{"compound": "Ge(100)-(2×1), with one F on each dimer atom", "system": "etch step (*Ge)2GeF2 + Br2(g) → (*Ge)GeBrF2 + *GeBr (Br2 breaking the Ge-Ge back bond; once the site has reacted with 1 F2), 1.28 nm² cell", "method": "r²SCAN+rVV10", "length of the new Ge-Br bond in the product (shorter of two) [Å]": 2.34, "length of the new Ge-Br bond in the product (longer of two) [Å]": 2.42}
{"compound": "polar orthorhombic (Pca21) HfO2 with Lu on 6.25% of the cation sites and compensating vacancies on 1.56% of the O sites", "system": "(111) film at +2% biaxial strain, one quasi-random Hf30Lu2O63 cell, single domain, axis 1 the long one and 3 along the polarization as counted from fluorite", "method": "r²SCAN+rVV10", "remark": "not checked against measurements", "elastic constant C44 [GPa]": 84, "elastic constant C55 [GPa]": 64, "elastic constant C66 [GPa]": 108}
{"compound": "(0001) surface of β-Si3N4 with OH and NH coverages of 6.0 and 6.0 nm⁻²", "system": "ordered monolayer of the aminosilane C15H33NSi (O-H* + R-SiMe2(NMe2) → O-SiMe2R* + HNMe2, R = undec-10-enyl), surface density 2 molecules per nm², 1 in each cell", "method": "rev-vdW-DF2", "remark": "this kind of calculation missed its lab check", "monolayer thickness (from the uncoated surface's top atom to the molecules', not counting H) [Å]": 7.8}
{"compound": "(CH3)2NNH2* dissociation into CH3N(CH2)NH2* + H* on the Rh(111) surface at an acac coverage of 1.9 nm⁻²", "system": "1.57 nm² cell, acac: acetylacetonate", "method": "harmonic transition-state theory on r²SCAN+rVV10//rev-vdW-DF2", "remark": "the same calculation in rev-vdW-DF2 missed its lab check on clean surfaces' barriers; the barrier may be too high, as the path starts above the reactants' lowest state; any barrier to entering the layer is left out; the slab's lower magnetic state isn't used; may be too fast, as any rise to the separated fragments isn't counted", "log10 of the reaction probability per collision from the gas (300 °C, if the layer doesn't block it)": 0.0}
{"compound": "monolayer MoS2 with 2.9 Cl per nm² added", "system": "recoil ejection of MoCl3 from the surface, one trajectory at 0 K in a 1.40 nm² cell, MoCl3 recoiling as a unit along the outward normal with 1.534 eV, with 2 Mo-S bonds to the surface and Mo 2.06 Å under the highest atom, departing fragment: kicked atoms with clinging ligands, less any broken away", "method": "r²SCAN molecular dynamics", "kinetic energy of the departing fragment along the normal (at 45.73 fs) [eV]": 0.94, "kinetic energy of the departing fragment along the normal (at 117.92 fs) [eV]": 0.28, "kinetic energy of the departing fragment along the normal (at 245.32 fs) [eV]": 0.15}
{"compound": "O vacancy near the interface of orthorhombic Hf0.5Zr0.5O2(100) on amorphous Al2O3", "system": "d = 0.1 Å from interface 2 into a-Al2O3, first shell 2 Al / 1 Hf / 1 Zr", "method": "HSE06", "remark": "one site in one model; a broken-symmetry spin state", "net spin moment (charge state -2) [μB]": 0.00, "shortest distance across the vacancy, Al-Al (charge state -2) [Å]": 2.90, "largest Hirshfeld spin of one atom, on Zr (charge state -2) [μB]": -0.30}
{"compound": "a-InZnO (In:Zn = 1:5)", "system": "Zn atom (bonded to 4 O at 1.93 to 2.01 Å) (the higher in coupling of 2 such), undefected host, quenched structure no. 4", "method": "HSE06 on r²SCAN geometries", "remark": "such values missed their lab check; a learned potential made the glass", "quadrupole coupling C_Q of ⁶⁷Zn [MHz]": 5.3}
{"compound": "amorphous In-Ga-Zn oxide (In:Ga:Zn = 1:3:2)", "system": "O atom (bonded to 2 Ga and 2 Zn; 3.50 Å from the defect) at interstitial H (charge +1; as a hydroxyl; nearest metals Zn at 2.2 Å, Zn at 2.4 Å, In at 2.6 Å, Zn at 2.6 Å and Ga at 2.9 Å)", "method": "HSE06 on r²SCAN geometries", "remark": "such values missed their lab check; a learned potential made the glass", "quadrupole coupling C_Q of ¹⁷O [MHz]": -2.22}
{"compound": "intermediate for Ge-O bond breaking in SiGe wet etching by aqueous F⁻ (cluster model GeH2(SiH3)-OH)", "system": "3 further explicit waters, etchant at 1 mol/L, associative path; at this point: adduct", "method": "B3LYP-D4/C-PCM", "Ge-O distance (bond to the leaving group) [Å]": 1.947, "Ge-F distance (new bond) [Å]": 2.206, "angle between the new bond and the bond to the leaving group [degrees]": 175}
{"compound": "silicon carbodiimide nitride", "space_group": "Aea2, orthorhombic", "system": "Ag on the Si site (Ag_Si)", "method": "r²SCAN with HSE06 band edges", "remark": "such peaks were too low in GaN", "emission peak if radiative (electron capture at charge -1) [eV]": 2.84}
{"compound": "non-crystalline In–Ga–Zn oxide with [In]:[Ga]:[Zn] = 4:1:1", "system": "O atom (bonded to 2 In and 1 Zn; 3.07 Å from the defect) at an O vacancy with one H 3.7 Å away (charge -1; as H on metal; the missing O was bonded to 4 In; the metals nearest to the vacant site are Ga at 1.7 Å, In at 1.7 Å, In at 1.8 Å, In at 3.2 Å and Zn at 3.6 Å)", "method": "r2SCAN", "remark": "such values missed their lab check; a learned potential made the glass; it may ionize in a larger cell; metals trap two of the electrons, and in HSE06 such forms are almost never as stable as charge +1", "quadrupole coupling C_Q of ¹⁷O [MHz]": 4.85, "field-gradient asymmetry η": 0.32}
{"compound": "monoclinic (P21/c) Hf0.5Zr0.5O2 with Y on 6.25% of the cation sites and W on 3.12% of the cation sites", "system": "stress-free, one quasi-random Zr15Hf14Y2WO64 cell", "method": "r²SCAN+rVV10", "remark": "not checked against measurements", "energy relative to the polar Pca21 phase [meV per formula unit]": -30.4}
{"compound": "reaction AlI3* → AlI2* + I* on Al-terminated θ-CuAl2(001) precovered with 15.7 Al per nm²", "system": "simulation cell of 1.46 nm² in the surface plane", "method": "rev-vdW-DF2", "remark": "this method missed its lab check on clean surfaces' barriers", "energy of the transition state relative to the gas-phase reactant [eV]": -1.83}
{"compound": "bixbyite diindium trioxide", "space_group": "Ia-3, cubic", "system": "N–vacancy complex (N_O–v_In), 6-coordinate In site, mean In–O bond length 2.19 Å, spin-only moments 1 μB (charge +3) and 0 μB (charge +2)", "method": "DD-r²SCAN", "remark": "it has rearranged away from the named sites; one charge is never the lowest (negative U); the same atoms are lower as another defect; the host also self-traps holes; such values missed their lab check", "vertical photoionization energy (hole release from charge +3) [eV]": 2.00}
{"compound": "InAlP2", "space_group": "P-4m2", "system": "Cr on In's site", "method": "HSE06", "remark": "a charge may not be stable; this method missed its lab check", "lowest stable charge [e]": -2}
{"compound": "monoclinic zirconium(IV) oxide", "system": "Al–Si complex (Al_Zr–Si_Zr), charge 0, spin 1/2, about C1 symmetry, nucleus: O with 1 Si at 1.66 Å and 2 Zr at 2.21 to 2.78 Å, 2.12 Å from the atom with the most spin", "method": "DD-PBE0 on HSE06 geometries", "remark": "a lower, rearranged state exists", "isotropic ¹⁷O hyperfine coupling a [MHz]": -69.2, "axial ¹⁷O hyperfine coupling b (A∥ = a + 2b) [MHz]": -62.7, "quadrupole coupling eQVzz/h of ¹⁷O [MHz]": 5.70, "net spin on the atom (in its Voronoi cell) [electrons]": 0.377}
{"compound": "Mg1 Se2 Zn1", "space_group": "P-4m2, tetragonal", "system": "Ta in an interstitial position (Ta_i), atomically ordered alloy", "method": "r²SCAN+rVV10", "Bader charge of the Ta atom (defect charge +4) [e]": 1.53, "Bader charge of the Ta atom (defect charge +3) [e]": 1.43, "Bader charge of the Ta atom (defect charge +2) [e]": 1.13, "Bader charge of the Ta atom (defect charge +1) [e]": 1.10, "Bader charge of the Ta atom (defect charge 0) [e]": 1.18}
{"compound": "Si2H6* dissociation into SiH3SiH2* + H* on the Ru(0001) surface at an acac coverage of 2.5 nm⁻²", "system": "1.59 nm² cell, acac: acetylacetonate", "method": "harmonic transition-state theory on RPBE//rev-vdW-DF2", "remark": "an adsorbate has partly split", "log10 of the backward rate constant in s⁻¹ (300 °C, per site at unit coverages)": 8.2}
{"compound": "a regular C-C bond with added 2 H near the interface of SiO2 on the polar faces of 4H-SiC (model 4)", "system": "1.1 Å into the 4H-SiC from interface 1, the Si face, (0001), of 4H-SiC against SiO2", "method": "TASK", "remark": "one site in one model; one charge is only metastable; the same calculation in HSE06 missed its lab check", "transition level above valence band of 4H-SiC (+1/0) [eV]": -0.64, "transition level above valence band of 4H-SiC (0/-1) [eV]": 4.10, "transition level above valence band of 4H-SiC (0/-2) [eV]": 3.15}
{"compound": "a Ga vacancy near the interface of pseudomorphic Al0.25Ga0.75N on GaN(0001)", "system": "1.6 Å into the GaN from interface 2, the N face, (000-1), of GaN against Al0.25Ga0.75N, at a site bonded to 4 N", "method": "HISS", "remark": "one site in one model; the defect moves or rebonds away from this site; a broken-symmetry spin state; the same calculation in HSE06 missed its lab check", "effective correlation energy U (charge +2) [eV]": -1.38, "effective correlation energy U (charge +1) [eV]": 1.19}
{"compound": "bare (10-10) facet of hexagonal wurtzite ZnO", "system": "N atom (in C6H18N3Zr; bonded to 2 C and Zr) of the adsorbed product of the step Zr(NMe2)4 → Zr(NMe2)3* + NMe2*, θ = 0.75 nm⁻²", "method": "HSE06 ΔSCF on r²SCAN+rVV10 geometries", "remark": "not checked against measurements; the product may have lower forms", "core-level N 1s binding-energy shift (relative to N bonded to 2 C and Zr in gaseous Zr(NMe2)4) [eV]": 0.42}
{"compound": "the reaction Ir(hfac)(CO)2* → Ir(CF3C(O)CC(CF3)O)(CO)2* + H* on Ir(211) precovered with 5.5 CH3 per nm²", "system": "1.82 nm² cell, hfac: hexafluoroacetylacetonate", "method": "optB88-vdW//rev-vdW-DF2", "remark": "the same calculation in rev-vdW-DF2 missed its lab check on clean surfaces' barriers", "activation barrier from the adsorbed reactant [eV]": 0.79, "energy of the transition state relative to the gas-phase reactant [eV]": -1.92, "energy of the transition state less that on the clean surface, both relative to the gas [eV]": 0.57}
{"compound": "oxygen atom transfer between Pt(CH3)2(CO)2 and N2O to give PtO(CH3)2(CO)2 and N2 in the gas phase", "method": "ωB97M-V//ωB97X-D3(BJ)", "Eckart tunneling factor at the highest transition state (100 °C)": 1.2, "Eckart tunneling factor at the highest transition state (200 °C)": 1.1, "Eckart tunneling factor at the highest transition state (300 °C)": 1.1, "Eckart tunneling factor at the highest transition state (400 °C)": 1.1}
{"compound": "InSb (F-43m) with Se on 3.12% of the Sb sites (4.5×10²⁰ cm⁻³)", "system": "periodic array of neutral dopants, at the undoped r2SCAN+rVV10 lattice", "method": "r2SCAN", "remark": "not checked against measurements; rough, as the carriers share unlike valleys", "mean linear lattice strain if the cell were freed [%]": 0.005, "linear lattice strain per dopant density [Å³]": 0.11, "calculated change in the band gap from the dopants' lattice strain alone [eV]": -0.001}
{"compound": "MgO", "space_group": "Fm-3m", "system": "N on O's site next to a vacancy of Mg, charge 0, spin 1/2, about Cs symmetry, nucleus: N with 1 O at 1.42 Å and 3 Mg at 2.10 to 2.21 Å, part of the defect and with the most spin", "method": "DD-PBE0 on HSE06 geometries", "remark": "this charge is never the stable one", "isotropic ¹⁴N hyperfine coupling a [MHz]": 35.9, "axial ¹⁴N hyperfine coupling b (A∥ = a + 2b) [MHz]": 36.2, "quadrupole coupling eQVzz/h of ¹⁴N [MHz]": -8.25, "net spin on the atom (in its Voronoi cell) [electrons]": 0.717}
{"compound": "bare β-Ga2O3(010)", "system": "ordered monolayer of the alcohol C4H10O (R-OH → RO* + H*, R = butyl, H* on a surface anion), 4.37 molecules per nm², 3 per cell", "method": "rev-vdW-DF2", "remark": "this kind of calculation missed its lab check; such tilts were far too large; includes a rearrangement of the surface", "mean tilt of the tails from the surface normal [degrees]": 49.7}
{"compound": "a-InZnO (In:Zn = 1:1)", "system": "In atom (bonded to 4 O; to 5 O without the defect; 2.51 Å from the defect) at an O vacancy (charge +2; the missing O was bonded to 4 In; nearest metals In at 1.7 Å, In at 2.5 Å, In at 2.7 Å, In at 2.7 Å and Zn at 3.5 Å)", "method": "LAK on r²SCAN geometries", "remark": "such values missed their lab check, which had only other elements; a learned potential made the glass; the structure isn't a minimum in HSE06; the sign means little, as η is near 1", "quadrupole coupling C_Q of ¹¹⁵In [MHz]": -156}
{"compound": "amorphous HfO2 with 6.7 OH groups/nm²", "system": "surface Hf atom (bonded to 6 O, and to Cl of the adsorbate; 3.1 Å below the adsorbate-free surface's top heavy atom) beside the adsorbed product of the step O-H* + ZrCl4 → O-ZrCl3* + HCl, θ = 0.84 nm⁻²", "method": "r²SCAN ΔSCF on r²SCAN+rVV10 geometries", "remark": "its lab check passed, but had no case like this; one small patch, and a learned potential made the glass; the product may have lower forms; less sure for a transition metal in a compound", "core-level Hf 4f7/2 binding-energy shift (relative to the substrate's own line) [eV]": 0.53, "initial-state part of the Hf 4f7/2 shift (relative to the substrate's own line) [eV]": 0.48, "final-state (screening) part of the Hf 4f7/2 shift (relative to the substrate's own line) [eV]": 0.05}
{"compound": "bare hexagonal La2O3(0001)", "system": "ordered monolayer of the thiol C12H26S (R-SH → RS* + H*, R = dodecyl, H* on a surface anion), surface density 3.74 molecules per nm², 2 in each cell", "method": "rev-vdW-DF2", "remark": "this kind of calculation missed its lab check; such changes were mostly too negative; includes a rearrangement of the surface", "change in work function on coating (the step in the vacuum level, with no band bending) [eV]": -0.46}
{"compound": "amorphous SiO2 with 4.1 OH/nm²", "system": "band of the symmetric C-H stretch of CH3 bonded to O (one mode per cell) at the reacting site after the step O-H* + SiMe3(OMe) → O-SiMe2(OMe)* + CH4, lateral cell size 1.5 nm²", "method": "rev-vdW-DF2", "remark": "not checked against measurements; one small patch, and a learned potential made the glass; the product may have lower forms", "infrared intensity (per cell, field normal to the surface) [km/mol]": 0.0}
{"compound": "wurtzite AlN", "space_group": "P63mc", "system": "Mg on Al's site next to Mg on Al's site, charge -1, spin 1/2, about Cs symmetry, nucleus: Al with 4 N at 1.86 to 1.89 Å, 1.86 Å from the atom with the most spin, mean of 2 alike", "method": "DD-PBE0 on HSE06 geometries", "quadrupole coupling eQVzz/h of ²⁷Al [MHz]": 3.07, "net spin on the atom (in its Voronoi cell) [electrons]": -0.002}
{"compound": "ZnSnO3 in non-crystalline form", "system": "reaction Zn-O + NH3 → Zn-NH2 + H-O of one molecule with one Zn-O bond, for one 2.09 Å bond chosen as representative, with 4 O around the Zn under attack and 2 Sn plus 1 Zn around the leaving O, at 95° and 140° to the bond", "method": "PBE0-D3(BJ) on r²SCAN+rVV10 geometries", "remark": "a learned potential made the glass", "calculated gap of the cell at Γ (before the molecule comes) [eV]": 3.13, "calculated gap of the cell at Γ (with the molecule beside it, before it reacts) [eV]": 3.15, "calculated gap of the cell at Γ (at the transition state) [eV]": 2.88, "calculated gap of the cell at Γ (in the product) [eV]": 3.21}